α-cristobalite SiO2(101) with 4.9 single silanols per nm², band of the antisymmetric C-H stretch of CH3 bonded to N (the higher in wavenumber of 2 such; 6 modes per cell) at the reacting site after the step La-O-H* + Hf(NMe2)4 → La-O-Hf(NMe2)3* + HNMe2 (earlier: LaCp3 binds at O-H and loses Cp as CpH, then H2O replaces the grafted group's Cp with OH, releasing CpH (twice)), 1.6 nm² cell by r2SCAN+rVV10 (remark: such values missed their lab check in r2SCAN+rVV10; other bonds also changed, which the equation doesn't show; the product may have lower forms) → ν̃_harm of the band's lowest-wavenumber component 3001 cm-1, maximum harmonic wavenumber among the band's modes 3088 cm-1, vibrational wavenumber (harmonic, probing field normal to the surface) 3039 cm-1, harmonic vibrational frequency (E ∥ surface) 3034 cm-1